Calculated properties

[PBEsol] polar orthorhombic (Pca21) ZrO2 with Gd on 6.25% of the cation sites and Ta on 6.25% of the cation sites, stress-free, one quasi-random Zr28Gd2Ta2O64 cell (remark: not checked against measurements): mean optical permittivity = 5.52
[ωB97M-V//r2SCAN+rVV10] amorphous HfO2 with 6.7×10¹⁴ OH/cm², reaction O-H* + AlMe2(OiPr) → O-AlMe2* + iPrOH (AlMe2(OiPr) = isopropoxodimethylaluminium), cell footprint 1.19 nm² (remark: not checked against measurements; one patch of a glass that a learned potential made): reaction energy (from the separated reactants to the adsorbed products) = -2.19 eV, reaction energy (from the separated reactants to the separated products) = -1.68 eV, desorption energy of the gaseous product = 0.51 eV
[PBEsol on r2SCAN geometries] Y_Ru in a-Ru50Ta50, arithmetic mean over sites (remark: not checked against measurements; a learned potential made the glass; only 2 sites gave a value): substitution energy (against bulk Y and bulk Ru) = 2.00 eV
[transition-state theory on rev-vdW-DF2//r2SCAN+rVV10] bare tungsten(110), WOCl4 adsorbed on a full inhibitor layer of butanethiol (bound by BuSH → C4H9* + S* + ½ H2; 2.7 per nm²), less one molecule per cell,, cell footprint 1.48 nm² (remark: not checked against measurements; with estimated vibrations): Arrhenius activation energy of molecular desorption (400 °C) = 3.43 eV, log10 of the rate constant of molecular desorption in s⁻¹ (250 °C) = -15.4, log10 of the rate constant of molecular desorption in s⁻¹ (400 °C) = -8.0, log10 of the rate constant of molecular desorption in s⁻¹ (550 °C) = -3.3
[transition-state theory on rev-vdW-DF2//r2SCAN+rVV10] amorphous Si3N4 surface with 4.3 NH2 nm⁻² and 4.3 NH nm⁻², reaction N-H* + AlMe2(OiPr) → N-AlMe2* + iPrOH (AlMe2(OiPr) = isopropoxodimethylaluminium), cell footprint 1.16 nm², gas pressure set to 10 Pa (remark: this method missed its lab check on sticking probabilities; a lower path may exist; its edge-sharing tetrahedra may be unusually reactive; one patch of a glass that a learned potential made; the slab has a lower form): Arrhenius activation energy of the reaction from the adsorbed state (250 °C) = 0.50 eV, log10 of the rate constant of the reaction from the adsorbed state in s⁻¹ (250 °C) = 7.7, log10 of the reverse rate constant in s⁻¹ (250 °C) = 10.6, log10 of the reaction probability per collision (250 °C) = 0.0
[RPBE//rev-vdW-DF2] loss of one F atom from adsorbed PFO to the Ru(0001) surface, leaving PO* and F*: activation barrier from the adsorbed reactant = 0.79 eV
[PBEsol] TaOsTe4 in Pmn21, #31, r2SCAN-relaxed structure, a < b < c (remark: without dispersion, so weakly bound layers or chains may lie too far apart): mean Fermi velocity = 2.84 ×10⁵ m/s
[ωB97M-V/SMD//B3LYP-D4] second transition state in the aqueous cleavage of the Si-Si bond of SiH3-SiH3 (a cluster model of silicon) by water (helped by F⁻), 3 further explicit waters, etchant at 1 mol/L, direct path with no adduct; at this point: 3 H transfers: intrinsic atomic orbital charge on the central Si = 1.01 e, intrinsic atomic orbital charge on the leaving Si = -0.05 e
[scalar-relativistic PBE0] isolated neutral Te–Cs atom pair, lowest state found, E(AB) − E(A) − E(B) (remark: not checked against measurements): interaction energy (2.4 Å apart) = 0.522 eV, interaction energy (2.6 Å apart) = -1.019 eV, interaction energy (2.8 Å apart) = -1.790 eV
[HSE06 (relaxed in HSE06)] interstitial H in a-InGaZnO4 at a reduced density of 5.24 g/cm³, over 29 sampled electron-trap-capable sites, EC − EF = 0 eV (remark: a learned potential made the glass): share of sites whose stable charge is +1 = 93 %, share of sites whose stable charge is -1 = 7 %
[HSE06 on r2SCAN geometries] amorphous phase of In-Ga-Zn-O with 4:1:1 cation stoichiometry, O atom (neighbours Zn at 1.97 Å (which has 4 O), In at 2.09 Å (5 O), In at 2.09 Å (3 O); 3.5 Å from the defect) at an O vacancy holding one H (charge 0; as H on metal; the missing O was bonded to 1 In and 2 Ga; nearest metals In at 1.9 Å, Zn at 2.0 Å, In at 2.4 Å, In at 2.5 Å and Ga at 3.4 Å) (remark: a learned potential made the glass; the structure isn't a minimum in HSE06; this form is never the stable one in HSE06): net s spin on the atom (in its PAW sphere) = 0.005 electrons, net p spin on the atom (in its PAW sphere) = 0.061 electrons
[PBE0-D3(BJ)//ωB97X-D3(BJ)] the gas-phase dissociative ionization e⁻ + HfCl3(OPh) → HfCl3⁺ + OPh + 2 e⁻ (remark: not checked against measurements): thermochemical threshold energy at 0 K = 12.23 eV
[ωB97M-V//ωB97X-D3(BJ)] gas-phase dissociative ionization e⁻ + Ir(hfac)(C2H4)2 → Ir(hfac)(C2H4) + C2H4⁺ + 2 e⁻, hfac: hexafluoroacetylacetonato (remark: not checked against measurements): thermochemical threshold energy at 0 K = 12.55 eV
[r2SCAN+rVV10] ZrCp(NMe2)3 adsorbed on bare InP(110), molecular adsorption, coverage 0.68 nm⁻²: shortest bond from adsorbate Zr to surface P = 3.17 Å, shortest bond from adsorbate N to surface In = 2.25 Å, largest change in Zr-N bond length on adsorption = 0.299 Å, largest change in Zr-C bond length on adsorption = -0.059 Å, largest change in C-N bond length on adsorption = 0.029 Å
[r2SCAN+rVV10] SiH(NMe2)3 adsorbed on Si(111), with one H on each top Si atom, molecular adsorption, coverage 0.87 nm⁻²: net Bader charge on the adsorbate = -0.01 e, vacuum level shift on adsorption = -0.33 eV
[r2SCAN on r2SCAN+rVV10 geometries] polar o-phase (Pca21) ZrO2 (101) film with 8 layers of metal ions and vacuum on both sides, polar direction c, 37 Å² surface cell with 1 H⁺ attached to the negative face and 1 Cl⁻ to the positive face (remark: not checked against measurements; sensitive to the arrangement of H): vacuum level at the polarization's positive face minus that at its negative face = 1.15 eV
[PBE0-D3(BJ)/SMD//B3LYP-D4] Si-O bond-breaking reaction in wet etching of As-doped oxide (modeled as a SiF3-OAs(OH)2 cluster) by aqueous OH⁻, explicit solvation by 3 further H2O, 1 mol dm⁻³ etchant, by an associative mechanism (remark: this method missed its lab check): Gibbs energy of the third intermediate relative to the separated reactants (adduct, 25 °C) = -28.7 kJ/mol, Gibbs energy of the fourth intermediate relative to the separated reactants (adduct, 25 °C) = -8.6 kJ/mol, Gibbs energy of the product complex relative to the separated reactants (25 °C) = -65.4 kJ/mol
[HSE06 ΔSCF on r2SCAN+rVV10 geometries] hydroxylated α-cristobalite SiO2(101) (single silanols, 4.9 OH/nm²), N atom (in C6H19GaN3; bonded to 2 C and Ga) of reacted Ga(NMe2)3 (turned into C6H19GaN3 (with H from the slab, on O)), at a coverage of 0.61/nm² (remark: not checked against measurements; other products may be lower): core-level N 1s binding-energy shift (relative to N bonded to 2 C and Ga in gaseous Ga(NMe2)3) = -0.01 eV
[ωB97M-V//ωB97X-D3(BJ)] the gas-phase dissociative ionization e⁻ + Hf(MeCp)(NMe2)2 → Hf(MeCp)(NMe2) + NMe2⁺ + 2 e⁻ (remark: not checked against measurements; a ground state's spin is unsure; spin-contaminated; the ion is taken intact, though it has a lower isomer): thermochemical threshold energy at 0 K = 12.70 eV
[transition-state theory on RPBE//r2SCAN+rVV10] adsorbate-free c(4×4)β GaAs(001), reaction H2O(g) → OH* + H* (dissociative adsorption) at the two atoms of one dimer (bare As and bare As), at the center dimer of a dimer block, 1.28 nm² supercell (remark: r2SCAN+rVV10 missed its lab check on barriers): log10 of the rate of crossing the barrier in s⁻¹ (from the gas at 1 Torr, per free site, 400 °C) = -12.9, log10 of the rate of crossing the barrier in s⁻¹ (from the gas at 1 Torr, per free site, 550 °C) = -10.0, log10 of the rate of crossing the barrier in s⁻¹ (from the gas at 1 Torr, per free site, 700 °C) = -7.9
[LDA] wz-AlN containing Mg and Hf at overall cation-site fractions of 12.5% and 12.5%, with the dopants arranged in unbroken columns along [0001], Al36Mg6Hf6N48 supercell, zero stress: static permittivity perpendicular to c (at fixed strain) = 8.81, static permittivity along c (at fixed strain) = 12.31
[HSE06] Y5Ge3 in P63/mcm, #193, r²SCAN geometry: mean Fermi velocity = 2.80 ×10⁵ m/s
[r2SCAN+rVV10] GaN(0001), with OH on three in four of the top Ga atoms and H2O on the rest, after replacing 5.7 OH per nm² by Cl, reaction OH(surface) + HCl(g) → Cl(surface) + H2O(g), 1.05 nm² cell (remark: not checked against measurements; a rebuilt layer, which a real surface needn't reach; the polar slab has an unscreened field; the starting surface has a lower form): mean reaction energy (from zero up to this coverage) = -0.45 eV, mean reaction energy (from 2.9 per nm² up to this coverage) = -0.33 eV
[optB88-vdW//PBE0-D3(BJ)] gas-phase reaction SiH3CH2CHCH2 → CH3CHCH2 + SiH2 (remark: not checked against measurements): reaction enthalpy at 298 K = 220.7 kJ/mol